{"formula": "Hf1 Pd1 Ti1", "sg": "#62", "case": "at 10 GPa", "xc": "DFT-LDA", "density of states within about 0.4 eV of the Fermi energy [states/eV per atom]": 1.136}